DFT results

| crystal | space group | case | experiment | theory | result |
|---|---|---|---|---|---|
| A15 V3Ge | Pm-3n | +2% uniaxial strain along [111] | unstrained V3Ge (beta-W type (A15), Pm-3n): a = 4.769 Å (X-ray diffraction) | DFT-r2SCAN | unit-cell edge length a 4.749 Å; mass density 6.993 g/cm^3; avg. NN distance r_NN 2.444 Å; shortest center-to-vertex distance in the V coordination polyhedron 2.375 Å; maximum first-shell V–neighbour separation r_max 2.966 Å; mean transverse normal strain -0.712 % |
| kesterite Cu2ZnSnSe4 | I-4, no. 82 | - | a = 5.688, c = 11.338 Å (XRD), density = 5.689 g/cm³ (tetragonal) | DFT-PBE | unit-cell edge length a 5.769 Å; lattice constant c 11.53 Å; mass density 5.426 g/cm^3; avg. NN distance r_NN 2.468 Å |
| tetragonal GdMn2Ge2 | I4/mmm, no. 139 | - | a = 4.031, c = 10.9 Å (ThCr2Si2 type, powder, X-ray diffraction) | DFT-PBE | unit-cell edge length a 3.957 Å; lattice constant c 10.89 Å; mass density 8.032 g/cm^3; avg. NN distance r_NN 2.562 Å |
| monoclinic MoCrSe6 | Pm, no. 6 | at 3 GPa | - | rVV10 | unit-cell edge length a 5.654 Å; b lattice parameter 6.898 Å; lattice constant c 5.964 Å; mass density 5.072 g/cm^3; avg. NN distance r_NN 2.246 Å; shortest center-to-vertex distance in the Cr coordination polyhedron 2.149 Å |
| C15 ZrV2 | Fd-3m, no. 227 | - | a = 7.439 Å (C15), density = 6.4 g/cm³ | DFT-r2SCAN | unit-cell edge length a 7.337 Å; mass density 6.496 g/cm^3; avg. NN distance r_NN 2.743 Å |
| orthorhombic Co4GaGe3 | Pmc2_1, no. 26 | at 4.5 GPa | - | DFT-PBE | unit-cell edge length a 3.774 Å; b lattice parameter 11.07 Å; lattice constant c 4.944 Å; mass density 8.412 g/cm^3; avg. NN distance r_NN 2.377 Å; shortest center-to-vertex distance in the Ga coordination polyhedron 2.382 Å |
| monoclinic In3GaAl2N6 | Cm, no. 8 | +1% biaxial strain in the (100) plane | - | DFT-PBE | unit-cell edge length a 12.30 Å; b lattice parameter 3.381 Å; lattice constant c 8.108 Å; mass density 5.643 g/cm^3; avg. NN distance r_NN 2.002 Å; shortest center-to-vertex distance in the Al coordination polyhedron 1.895 Å |
| monoclinic Hf2ZrTiN4 | P2/m, no. 10 | -1% biaxial strain in the (100) plane | - | DFT-PBEsol | unit-cell edge length a 5.480 Å; b lattice parameter 3.120 Å; lattice constant c 5.396 Å; mass density 10.52 g/cm^3; avg. NN distance r_NN 2.205 Å; shortest center-to-vertex distance in the Zr coordination polyhedron 2.239 Å |